DFT results

| Crystal | Space group | Case | Theory | Remark | Magnetic moment [μB per atom] |
|---|---|---|---|---|---|
| CoTeO3 | No. 62 | (001) face, film thickness 10.5 Å | HSE06 | not the ground state | 0.60 |
| KCrOsO6 | No. 149 | (11-20) face, film thickness 7.6 Å | PBEsol | not the ground state | 0.11 |
| YFeIrSi2 | No. 119 | (100) face, film thickness 6.0 Å | PBEsol | - | 0.23 |
| SrCuCo2F8 | No. 65 | (010) face, film thickness 10.8 Å | r²SCAN | doubtful | 0.58 |
| Fe2Co | No. 164 | (10-10) face, film thickness 6.9 Å | HSE06 | - | 2.61 |
| Ti2Co | No. 139 | - | r²SCAN | - | 0.18 |
| Pu2ZnPd3 | No. 166 | - | PBEsol | - | 1.93 |
| Ti2CoPd | P4/mmm | (110) surface, 5.9 Å film | PBEsol | - | 0.00 |
| double perovskite MgLa2IrO6 | - | - | HISS | - | 0.10 |
| CoPt5 | No. 65 | (010) face, film thickness 11.6 Å | N12 | - | 0.55 |
| Pb2FeBiO6 | No. 12 | (010) face, film thickness 11.3 Å | PBEsol | not the ground state | 0.30 |
| NiCu | - | film, in (001) orientation,, ~12 Å thick, outermost Cu replaced by Ru | PBEsol | - | 0.48 |
| FeCoPt | No. 107 | (110) face, film thickness 5.7 Å | PBEsol | - | 1.70 |
| Fe5Co6Al | No. 12 | - | r²SCAN | - | 2.06 |
| CoPt2Ni | - | film, in (100) orientation,, approximately 9 Å in thickness, {110}-oriented with respect to the parent tetragonal axes | PBEsol | - | 0.85 |
| Rh5CoAl4 | - | film, in (110) orientation,, film thickness ~8 Å | r²SCAN | - | 0.32 |